First-principles data

compound & case & functional & remark & result \\
\hline
free-standing Hf$_{0.5}$Zr$_{0.5}$O$_2$ slab (parent phase: tetragonal P42/nmc, orientation: (101), cation layers: 6) & indexed on a 3.6 × 3.6 × 5.2 Å cell, Hf and Zr in alternate planes, bare, doped with 2 Y for Hf and 1 O vacancy per 45 Å² cell, dopants in the middle layers & r²SCAN on r²SCAN+rVV10 geometries & not checked against measurements; the doped film is only metastable & solution energy (taking up bixbyite Y2O3 and giving off monoclinic HfO2) -0.210 eV per Y; magnitude of the change on doping in the vacuum-level step 0.47 eV \\
unsupported 6-cation-layer (100) slab cleaved from ferroelectric o-ZrO$_2$ (Pca21) & polar axis: c, supercell: 1×2 (51 Å²), surfaces: bare, defects per supercell: 2 Y_Zr + 1 V_O, dopant position: second cation layer & PBEsol on r²SCAN+rVV10 geometries & not checked against measurements; the doped film is only metastable & solution energy (taking up bixbyite Y2O3 and giving off monoclinic ZrO2) 0.409 eV per Y; change on doping in the vacuum-level step (face near the dopants minus far face) -0.37 eV \\
a free-standing (101) film of 6 cation layers cut from tetragonal (P42/nmc) HfO2 & indexed on a 3.6 × 3.6 × 5.2 Å cell, bare, doped with 2 Y for Hf and 1 O vacancy per 45 Å² cell, dopants in the outermost cation layer & one-shot HSE06 on r²SCAN+rVV10 orbitals and geometries & not checked against measurements; the doped film is only metastable & solution energy (taking up bixbyite Y2O3 and giving off monoclinic HfO2) -0.895 eV per Y \\
substrate-free alpha-Al$_2$O$_3$ film (R-3c corundum) with (10-10) orientation and 8 layers of cations & indexed on a 4.8 × 4.8 × 13.0 Å cell, 2×1 cell, bare, doped with 1 Y for Al per 123 Å² cell, dopants in the middle layers & r²SCAN on r²SCAN+rVV10 geometries & not checked against measurements & solution energy (taking up bixbyite Y2O3 and giving off corundum) 1.680 eV per Y; magnitude of the change on doping in the vacuum-level step 0.03 eV \\